Calculations on the (110) Ti$_3$CuZn$_2$ surface (space group P4/mmm, #123) (7.8 Å thick) with r2SCAN yield a calculated band gap E$_g$ of 0.0 eV.

With r2SCAN, we obtain for Pb substituting for In (site 6 of 6) in In6GaAs7 (space group Cm) (1 in 18) (remark: doubtful) a substitution energy E$_{sub}$ of 1.2 eV.

Calculations on the (110) surface of TaCu (space group P4/nmm) (7.9 Å film) with r2SCAN yield a vacuum work function of 4.4 eV.

Calculations on a neutral barium monovacancy (14-fold site) in Ba$_6$PdN (space group C2/m, #12) (32-atom host supercell) with r2SCAN yield a largest displacement of a host atom of 0.452 Å.

Calculations on the (010) surface of SrHOBr (space group C2/m) (6.4 Å film) with r²SCAN+D3(BJ) yield an electron affinity (EA) of 1.3 eV.

Calculations on the (100) surface of Ir3RhAl4 (space group I4/mmm) (4.2 Å film) with r²SCAN+SOC yield a vacuum work function of 5.0 eV.

Calculations on Rh5Si3 (space group Pbam) with MACE-MPA-0 (machine-learned potential) yield a volume of 13 Å^3/atom.

Calculations on the (100) surface of MgCu2GeSe4 (space group I-42m) (8.6 Å film) with PBEsol+D3 yield an ionization potential of 5.2 eV.